Simulation summary

Compound & Space group & Case & Theory & E$_{strain}$ [meV per atom] & Average in-plane stress (σ$_{xx}$ + σ$_{yy}$)/2 (tensile > 0) [GPa] \\
\hline
ZrSi$_2$O$_6$ & C222 & +2.4% biaxial strain in the (001) plane & LDA & 5.477 & 2.281 \\
WMoSi$_4$ & C2/m & -4.5% biaxial strain in the (001) plane & PET-MAD-S 1.6 (machine-learned potential) & 89.40 & -26.31 \\